Computed values

Calculations on the Ir/TaN/Ir sandwich with fcc (111) metal and a 7-plane, N-terminated B1 TaN(111) interlayer (stacking sequence from the bottom, 4:3:4 surface-cell match, coherency strain at most 0.7%, relative azimuthal rotation of close-packed rows between neighbours 30° then 30°, twin relationship between the leads) with PBEsol + SOC + Landauer transport (remark: the same calculation in r2SCAN missed its lab check on sharp joins of pure metals; an idealized interface; a lower structure may exist) yield an area-specific resistance of 2.67 fΩ m², an average probability of electron reflection of 83.0 % and a Landauer conductance per unit area of 0.3107 ×10¹⁵ S/m².